amorphous InGaZnO4, O atom (bonded to 3 In and 1 Zn; 2.52 Å from the defect) at an O vacancy holding one H (charge -1; as H on metal; the missing O was bonded to 2 In, 1 Ga and 1 Zn; nearest metals In at 2.1 Å, Ga at 2.1 Å, Zn at 2.2 Å, In at 2.3 Å and Zn at 3.3 Å) by LAK on r²SCAN geometries (remark: such values missed their lab check; a learned potential made the glass; it may ionize in a larger cell; metals trap two of the electrons, and in HSE06 such forms are almost never as stable as charge +1; the sign means little, as η is near 1) → ¹⁷O quadrupolar coupling constant C_Q 1.02 MHz
hydroxylated α-Al2O3(0001) slab bearing 15.3 bridging OH per square nanometer of surface, band of the antisymmetric Mo-F stretch of F bonded to Mo (mixed with the bend of OH bonded to two Al; the higher in wavenumber of 2 such; one mode per cell) at the reacting site after the step O-H* + MoF6 → O-MoF5* + HF, 1.4 nm² supercell by GGA-PBEsol (remark: not checked against measurements; the product may have lower forms; less sure, as it couples to atoms that were held; rough, from few k-points) → infrared intensity per cell, sum of the two in-plane polarizations 180 km/mol
α-cristobalite SiO2(101) with 4.9 single silanols per nm², etch step (*O)3Si(NH2) + HF(g) → (*O)2SiF(NH2) + *OH (HF breaking the Si-O back bond), 1.63 nm² cell by transition-state theory on HSE06-D3(BJ)//r²SCAN+rVV10 with a ωB97M-V cluster correction (remark: r2SCAN+rVV10 missed its lab check on barriers; a higher saddle may lie on the way) → base-10 logarithm of the reaction rate in s⁻¹ per unoccupied site, starting from the gaseous reactant at 1 Torr and 250 °C -5.1, base-10 logarithm of the reaction rate in s⁻¹ per unoccupied site, starting from the gaseous reactant at 1 Torr and 600 °C -2.2, log10 of the rate constant in s⁻¹ for reaction from the adsorbed state at 25 °C -11.9, log10 of the rate constant in s⁻¹ for reaction from the adsorbed state at 250 °C -1.4, log10 of the rate constant in s⁻¹ for reaction from the adsorbed state at 600 °C 4.2
aqueous equilibrium [Cu(H2O)4]⁺ + C10H12N2O8⁴⁻ ⇌ [Cu(C10H12N2O8)(H2O)]³⁻ + 3 H2O, ligand, in any protonation state: ethylenediaminetetraacetate by ωB97M-V/SMD//B3LYP-D4 with no outer waters (remark: this method missed its lab check; the method's mean absolute error on like measurements is 8.1 log units) → log₁₀ K_bind (25 °C) 22.7, standard Gibbs free energy change for the reaction at 25 °C -129.7 kJ mol⁻¹
otherwise H-covered Si(001)-2×1, band of the Ge-Si stretch of SiH3 bonded to Ge (one mode per cell) at the reacting site after the step SiH3CH3(g) → SiH3* + CH3* (at the two atoms of one dimer (bare Ge and bare Ge)), 2.4 nm² cell by GGA-PBEsol (remark: not checked against measurements; the product may have lower forms; rough, from few k-points) → infrared intensity per cell, sum of the two in-plane polarizations 0.4 km/mol
amorphous InGaZnO_x (In/Ga/Zn molar ratio 5/1/6), O atom (neighbours Zn at 1.87 Å (which has 4 O), Zn at 1.87 Å (4 O), Zn at 1.93 Å (4 O)), quenched structure 3, no defects by LAK ΔSCF on r²SCAN geometries (remark: not checked against measurements; a learned potential made the glass) → O 1s core-level binding energy shift relative to the O average in the defect-free film -0.67 eV
Pb2ZrTiO6 (R3m), arsenic replacing titanium by DD-RSH-CAM (remark: this method missed its lab check) → maximum stable charge state 1 e, lowest thermodynamically stable charge state -1 e
wurtzite AlN, arsenic replacing nitrogen, defect charge +2, spin moment 2 μ_B, concentration 1·10²⁰ cm⁻³, neglecting scattering by free electrons and holes by r²SCAN + T-matrix and Boltzmann transport (remark: this method missed its lab check on dopants that give free carriers; the defect's scattering is probably a little low; leaves out scattering by the defect's spin or reorientation; rough, as its electronic state depends on the k-points) → ⟨τ_ph-def⁻¹⟩ at 2 THz (IFC perturbation only) 10 ns⁻¹, ⟨τ_ph-def⁻¹⟩ at 3 THz (IFC perturbation only) 110 ns⁻¹, ⟨τ_ph-def⁻¹⟩ at 4 THz (IFC perturbation only) 250 ns⁻¹, ⟨τ_ph-def⁻¹⟩ at 6 THz (IFC perturbation only) 260 ns⁻¹, ⟨τ_ph-def⁻¹⟩ at 8 THz (IFC perturbation only) 170 ns⁻¹, ⟨τ_ph-def⁻¹⟩ at 12 THz (IFC perturbation only) 190 ns⁻¹
amorphous-phase Ga2O3, Ga atom (neighbours O at 1.86, 1.89, 1.89, 1.97 and 2.04 Å; nearest metal Ga at 2.93 Å; 2.09 Å from the defect) at an O vacancy (charge +2; the missing O was bonded to 3 Ga; nearest metals Ga at 2.1 Å, Ga at 2.1 Å, Ga at 2.3 Å, Ga at 2.7 Å and Ga at 3.1 Å) by r²SCAN (remark: not checked against measurements; a learned potential made the glass; without the cell's charged background, about 0.2 eV higher per unit of positive charge; with the core hole its sign may differ) → initial-state ΔBE(Ga 1s) vs. the Ga mean in the defect-free film 0.23 eV, initial-state gallium 1s core-electron binding energy minus that of the same atom without the defect 0.67 eV
β-Si3N4 (P63/m), Os on Si's site, in its lowest form at each charge by HSE (remark: not checked against measurements) → relaxation volume (charge state +1, electron reservoir at the VBM) 6.6 Å³, charge-state +1 relaxation volume, Fermi level pinned to the conduction band edge 8.8 Å³
monoclinic HfO2, interstitial boron, q = +3, point group C1 by PBEsol at r²SCAN's lattice (remark: the structure may be metastable in r2SCAN) → average B–O bond length over 2 bonds to the defect B 1.451 Å
1,2,4-triazole adsorbed on bare Cu2O(111), molecularly adsorbed at 0.81 per nm² by HSE06-D3//r²SCAN+rVV10 → adsorption energy E_ads (negative = exothermic) -2.06 eV
antipolar Pbca ZrO2 co-doped with 6.25% Y and 3.12% Si on the cation sublattice and charge-compensated by 1.56% vacancies on the O sublattice, stress-free, Zr29Y2SiO63 SQS supercell, one configuration by r²SCAN+rVV10 (remark: not checked against measurements) → short lattice constant of the pseudocubic cell 5.055 Å, intermediate pseudocubic lattice parameter 5.106 Å, pseudocubic long-axis length 5.254 Å
interstitial O in amorphous In-Ga-Zn oxide (In:Ga:Zn = 4:1:1), at a site where it rests at charge 0 as a peroxide ion, with O bonded to Ga at 1.89 Å, In at 2.26 Å, and O bonded to Zn at 1.98 Å, In at 2.21 Å, Ga at 2.21 Å by r²SCAN (remark: a learned potential made the glass; not checked against measurements, and a related check on crystals missed; a single hole may be bound too weakly; one site in one model; includes a lasting rearrangement of the glass) → E_c − ε(0/-1) 1.14 eV, E_c − ε(-1/-2) 0.63 eV, ε(0/-1) − E_v 0.20 eV, ε(-1/-2) − E_v 0.71 eV
tetragonal (P42/nmc) Hf0.5Zr0.5O2 with Al on 6.25% of the cation sites and compensating vacancies on 1.56% of the O sites, clamped to the polar phase's (001) plane at -3% biaxial strain, in its own lowest orientation, one quasi-random Hf15Zr15Al2O63 cell by GGA-PBEsol (remark: the same calculation in r2SCAN+rVV10 missed its lab check; the tetragonal cell is distorted, and is tetragonal only on average) → one third of the trace of the static dielectric tensor at fixed strain 29.5, through-thickness static dielectric constant κ at constant strain, for a film with its fourfold axis along the normal 19.3, smallest principal component of the clamped static dielectric tensor 19.3, intermediate principal static dielectric constant at constant strain 33.0, highest principal static relative permittivity at constant strain 36.2
amorphous InGaZnO_x (In/Ga/Zn molar ratio 10/1/1), H atom (neighbours In at 1.87 Å (which has 5 O), In at 2.19 Å (5 O); nearest O at 2.41 and 2.63 Å) at interstitial H (charge -1; as H on metal; nearest metals In at 1.9 Å, In at 2.2 Å, In at 2.6 Å, In at 3.2 Å and In at 3.3 Å) by HSE06 on r²SCAN geometries (remark: such values missed their lab check, which had only other elements; a learned potential made the glass; usually not the lowest form at this charge) → NQCC C_Q for ²H 0.034 MHz, quadrupolar asymmetry 0.31
polar orthorhombic (Pca21) Hf0.5Zr0.5O2 with Ti on 6.25% of the cation sites, Hf15Zr15Ti2O64 SQS (one configuration), (001) film, in-plane strain +2% biaxial, single domain, long axis labelled 1, polarization axis labelled 3 with its sense taken from the fluorite parent by r²SCAN (remark: not checked against measurements) → elastic stiffness constant C44 80 GPa, elastic stiffness constant C55 41 GPa, elastic stiffness constant C66 89 GPa
Si at the coincidence interface of Cu(111) with Ta-terminated trigonal Ta2N(0001), substituting on the most open Cu site, one solute atom per 0.72 nm², matched at 13:9 surface cells, rotated by 13.9°, Ta2N strained by -1.2% and -1.2% by r²SCAN (remark: not checked against measurements; an idealized interface, with no sites tried inside the Ta2N) → E_seg relative to a substitutional site in bulk Cu (negative if bound) -0.32 eV
bare ruthenium(0001), reaction Ru(EtCp)2 → C14H17Ru* + H* (by C-H scission; Ru(EtCp)2 = bis(ethylcyclopentadienyl)ruthenium) at a full inhibitor layer of ethanethiol (bound by EtSH → C2H5S* + ½ H2; 6.3 per nm²), less one molecule per cell,, 1.57 nm² surface unit cell by optB88-vdW//r²SCAN+rVV10 (remark: not checked against measurements; an unconfirmed saddle) → ΔE‡ relative to the separated reactants 0.58 eV, activation barrier relative to the adsorbed state 1.36 eV, change in transition-state energy on inhibition, inhibited minus uninhibited, most favourable site on each surface 2.26 eV
the gas-phase dissociative electron attachment e⁻ + SiEtCl3 → SiEtCl2 + Cl⁻ by B2GP-PLYP-D3(BJ)//ωB97X-D3(BJ) (remark: not checked against measurements) → thermochemical threshold at 0 K 1.22 eV
cyclo[C(CHCH3)CHCHCHCH]* → cyclo[C(CHCH2)CHCHCHCH]* + H* on Ir(211) by harmonic transition-state theory on r²SCAN+rVV10//rev-vdW-DF2 (remark: the same calculation in rev-vdW-DF2 missed its lab check on barriers) → log10(k_f/s⁻¹) at 200 °C 9.7, log10(k_f/s⁻¹) at 300 °C 10.2, log10(k_f/s⁻¹) at 400 °C 10.5, log10 of the reverse rate constant in s⁻¹ at 300 °C, per site at unit coverages 3.6, log10 of the reactive sticking coefficient at 300 °C 0.0
In dangling bond (back-bonded to two P and one O) near the Al2O3/In-terminated InP(001) interface, 0.4 Å into the InP from interface 2, the lower cation-terminated (001) face of InP against Al2O3, total charge 0, reaction: among the atoms of In• + HF, a step that breaks In-O, In-O, Al-O and O-H and forms In-O, In-O, In-O and O-H by HISS (remark: one path at one site in one model; not checked against measurements) → reaction energy ΔE_r with non-interacting reactants and non-interacting products 0.74 eV
gas-phase reaction Si(CH3)3(N(CH3)2) + SiH(OSiH3)3 → SiH(CH3)3 + Si(OSiH3)3(N(CH3)2), second reactant: a molecular model of a hydride; surface modeled: silica by transition-state theory with Eckart tunneling on r²SCAN-D4//ωB97X-D3(BJ) (remark: not checked against measurements) → log10 of the high-pressure-limit rate constant (cm³ molecule⁻¹ s⁻¹) at 100 °C -31.4, log10 of the high-pressure-limit rate constant (cm³ molecule⁻¹ s⁻¹) at 200 °C -28.4, log10 of the high-pressure-limit rate constant (cm³ molecule⁻¹ s⁻¹) at 300 °C -26.5, log10 of the high-pressure-limit rate constant (cm³ molecule⁻¹ s⁻¹) at 400 °C -25.1
Mo(110)-(2×1)-O (θ = 1/2, 3-fold hollow sites), O atom (in C5MoO5; bonded to C; 3.6 Å above the adsorbate-free surface's top heavy atom; one of 2 alike) of reacted Mo(CO)6 (split into C5MoO5 (on Mo and O) and CO (on Mo)), coverage 0.89 × 10¹⁴ cm⁻² by RPBE ΔSCF on r²SCAN+rVV10 geometries (remark: not checked against measurements; other products may be lower) → chemical shift ΔE_b of the O 1s photoelectron line against C-bonded O in Mo hexacarbonyl vapour, on adding the substrate's work function before adsorption -2.02 eV
wurtzite Al0.67Sc0.33N with Zn on 8.33% of the cation sites and Si on 8.33% of the cation sites, stress-free, one quasi-random Al24Sc16Si4Zn4N48 cell by GGA-PBEsol (remark: the same calculation in r2SCAN+rVV10 missed its lab check) → k_t² 22.9 %
decomposition of chemisorbed or physisorbed Ni(CH2CHCH2) to surface-bound Ni(CH2CHCH) and H on Al/Ni-terminated NiAl(110) by optB88-vdW//rev-vdW-DF2 (remark: this method puts whole depositions too far uphill) → reaction energy at infinite separation of the adsorbed species 0.65 eV
Lu3SnC (Pm-3m), r2SCAN structure by HSE → ρ₀λ figure of merit in the constant-mean-free-path approximation 20.1 ×10⁻¹⁶ Ω m²
the gas-phase dissociative ionization e⁻ + Si(CH2SiMe3)Cl3 → SiCl3 + CH2SiMe3⁺ (rearranged) + 2 e⁻ by r²SCAN-D4//ωB97X-D3(BJ) (remark: not checked against measurements) → thermochemical threshold at 0 K 10.27 eV
amorphous InGaZnO_x (In/Ga/Zn molar ratio 4/2/3), In atom (neighbours O at 2.06, 2.09, 2.09 and 2.13 Å; nearest metal Zn at 3.20 Å; 2.48 Å from the defect) at an O vacancy (charge +2; the missing O was bonded to 1 In, 1 Ga and 1 Zn; nearest metals Zn at 2.1 Å, Ga at 2.4 Å, In at 2.5 Å, In at 3.0 Å and Zn at 3.0 Å) by HSE06 on r²SCAN geometries (remark: such values missed their lab check, which had only other elements; a learned potential made the glass) → ¹¹⁵In quadrupolar coupling constant C_Q 181 MHz, quadrupolar asymmetry 0.53
clean TiN(100), reaction MoOF4 → MoOF3* + F* at a full inhibitor layer of butanethiol (bound by BuSH → C4H9S* + ½ H2; 5.6 per nm²), 1.78 nm² surface unit cell by r²SCAN+rVV10 (remark: not checked against measurements; other bonds change too; the inhibitors move aside, over an unknown barrier; the reference layer relaxed to a lower form) → energy of the adsorbed products relative to the separated reactants -1.83 eV
decomposition of surface-bound CHCHC(CHC)CHCH to surface-bound CHCHC(CHC)CHC and hydrogen adatom on Ni(111) by RPBE//rev-vdW-DF2 → forward activation barrier from the adsorbed reactant 0.63 eV
two-atom system of uncharged Xe and Cs in free space, minimum-energy electronic state among those found by scalar-relativistic r²SCAN → highest occupied one-electron energy level at an internuclear separation of 3.75 Å -2.18 eV, highest occupied one-electron energy level at an internuclear separation of 4 Å -2.20 eV